DFT results

WSnS4 (tungsten tin sulfide) in Pmmn, two-dimensional structure, 1 ML; LDA; cleavage energy: 0.3 J/m2
ZrCrCN in R3m, V_N[0], 28-atom cell, chemical potentials of the pure elements; GGA-PBEsol (remark: not the ground state); defect formation energy: 1.7 eV
Zn6S5Se in P31m, V_Zn[0] (site 2 of 3), supercell size: 36 atoms; rev-vdW-DF2 (remark: doubtful: the moment doesn't fit the electron count, so bands are partly filled on this k-mesh); net spin moment of the cell: 0.969 μB; largest spin moment on one atom: 0.176 μB
In2Al5As6Sb in Cm, neutral As vacancy (site 1 of 6), 42-atom cell; LDA (remark: doubtful: the moment doesn't fit the electron count, so bands are partly filled on this k-mesh); net spin moment of the cell: 0.601 μB; largest spin moment on one atom: 0.140 μB
Ga7As5Sb2 in Cm, V_Sb[0] (site 2 of 2), supercell size: 42 atoms; SCAN+rVV10; calculated gap between filled and empty levels: 0.000 eV
La2Au3Zn6 intermetallic in P31m; HSE; density of states within about 0.4 eV of the Fermi level: 0.498 states/eV per atom
wolframite-type MoMgO4 in P2/c, Re_Mg, 1 in every 4 substituted; GGA-PBEsol; net spin moment of the cell: 1 μB; largest spin moment on one atom: 0.776 μB
GeSi4C2 in Cm, Al_Si (site 5 of 8), 1 in every 24 substituted; GGA-PBEsol; density of states within about 0.4 eV of the Fermi level: 0.236 states/eV per atom
Ta7Mo intermetallic in I4/mmm, (100) slab, d_slab = 9.2 Å; EAM (force field); surface energy: 2.0 J/m2
MgZrPd in P31m, Hf substituting for Zr, 1 in 9; r²SCAN; lattice constant a: 7.381 Å; lattice constant c: 3.616 Å; mean distance from the doped site to its 11 nearest neighbours: 3.012 Å; change in volume per atom: -0.232 %
Nb2Pt intermetallic in I4/mcm, (101) slab, d_slab = 8.0 Å; r²SCAN; mean distance to the nearest neighbour: 2.627 Å; distance between the film's outermost nuclei: 6.437 Å; shortest distance between two atoms: 2.557 Å
Sr4SSe3 in P2/c, (010) surface, 8.7 Å film; vdW-DF3-opt1; ionization energy: 4.4 eV